First-principles data

the gas-phase dissociative electron attachment e⁻ + RuOBr3 → RuBr3 + O⁻ was studied in ωB97M-V//ωB97X-D3(BJ) (remark: not checked against measurements; unsure, as CCSD(T) disagrees), where its thermochemical threshold energy at 0 K equals 2.51 eV.
Within RPBE, the manganese–vacancy complex (MnTi–VTi) in C54 titanium disilicide [Fddd] (minimum-energy geometry along the jump path) (remark: a rival form or path lies close; not checked against measurements) is found to have a relaxation volume of -13.1 Å³.
The fluorine–vacancy complex (FO–VSi) in low quartz (silicon dioxide) (charge -3, atom: F with 1 Si at 1.58 Å, part of the defect) was studied in r2SCAN ΔSCF (remark: such values missed their lab check, which had only other elements), where its final-state (screening) part of the F 1s shift (relative to F on O's site at charge +1) equals 0.19 eV.
the gas-phase dissociative ionization e⁻ + Al(NMe3) → Al⁺ + NMe3 + 2 e⁻ was studied in r2SCAN-D4//ωB97X-D3(BJ) (remark: not checked against measurements), where its thermochemical threshold energy at 0 K equals 6.86 eV.
Interstitial B paired with Ta substituting for Cu in copper [Fm3̄m] (supercell with 108 lattice sites) was studied in RPBE on rescaled r2SCAN geometries (remark: not checked against measurements; the lone B has another site of nearly the same energy; only an order of magnitude, with no vibrational entropy), where its log10 of the equilibrium pairing constant (the pairs' concentration over the product of the lone atoms', all per host atom, in dilute solution at 100 °C) equals 6.3 and its log10 of the equilibrium pairing constant (the pairs' concentration over the product of the lone atoms', all per host atom, in dilute solution at 400 °C) equals 4.0.
Within PBEsol, perovskite-structured LaInO₃ (Pnma (No. 62), unstressed, pseudo-cubic axes ordered a ≤ b ≤ c) (remark: the same calculation in r2SCAN+rVV10 missed its lab check) is found to have a soft-mode frequency along a of 103 cm-1, a soft-mode frequency along b of 136 cm-1, a soft-mode frequency along c of 136 cm-1, a soft-mode share of the ionic permittivity along a of 0.39, a soft-mode share of the ionic permittivity along b of 0.21 and a soft-mode share of the ionic permittivity along c of 0.21.
An O atom (neighbours Ga at 1.88 Å (which has 4 O), Zn at 2.04 Å (4 O), Zn at 2.04 Å (5 O), In at 2.14 Å (5 O)) in amorphous InGaZnO4 (defect-free, quenched sample 6, 1 eV broadening, energy scale calibrated to ZnO's measured peak) was studied in r2SCAN with half a core hole (remark: such values missed their lab check; a learned potential made the glass), where its peak energy of the O K-edge absorption (5th of 5 peaks) equals 544.5 eV.
Within r2SCAN-D4/SMD//B3LYP-D4 with 12 explicit outer waters, the aqueous half-reaction [SnF4(OH)2]²⁻ + 2 H⁺ + 2 e⁻ ⇌ [SnF4]²⁻ + 2 H2O (remark: the method's mean absolute error on like measurements is 0.30 V) is found to have a standard reduction potential vs SHE of -0.01 V.
gaseous GeH2(NCMe)⁻ (doublet, in loosely held pieces, anion of: (acetonitrile)dihydridogermanium) was studied in ωB97X-D3(BJ), where its Hirshfeld charge on the Ge atom equals -0.54 e and its Hirshfeld spin population on the Ge atom equals 0.88.
Within rev-vdW-DF2, an adlayer of tmeda on Ni/Si-terminated NiSi(010) (axes b < a < c) (1.16 nm² cell, tmeda: tetramethylethylenediamine) (remark: a wider cell binds a lone adsorbate more strongly) is found to have a work function (0.9 per nm²) of 3.04 eV and a mean Bader charge per adsorbate (0.9 per nm²) of -0.04 e.
Within PW6B95-D3(BJ)//ωB97X-D3(BJ), the gas-phase formation of TaCl₄I and SiH₂ClI from TaCl₅ and SiH₂I₂ via ligand exchange (remark: not checked against measurements) is found to have an activation enthalpy at 298 K (from separated reactants, singlet path) of 53.4 kJ/mol.
Within RPBE//r2SCAN+rVV10, the reaction Si2H6(g) → SiH3* + SiH3* (dissociative adsorption; the two halves go to facing atoms of two dimer rows) at whichever two nearby dimer atoms give the lowest path (bare Ge and bare Ge) on clean strained-Ge (001) surface (2×1, +1.5% in-plane strain) (periodic surface cell, 2.64 nm²) (remark: not checked against measurements) is found to have an adsorption energy before reaction (negative if bound) of 0.37 eV and a reaction energy (from the separated reactants to the product, at the best site found) of -1.06 eV.